PW91 predicts that neutral interstitial hydrogen in hexagonal NbMoN2 in P6_3/mmc, No. 194 (32-atom supercell, referenced to the pure elements) (remark: doubtful: it includes the strain energy of another functional's geometry) has a ΔE_f of 1.71 eV.
DFT (PBE) predicts that the (100) monoclinic FeNi6 surface in C2/m, No. 12 (t_film = 8.2 Å) has a N(E) within ~0.2 eV of E_F of 1.352 states/eV per atom, a spin polarisation near the Fermi level of -74.99 % and a largest single-site spin moment (m_max) of 2.746 μ_B.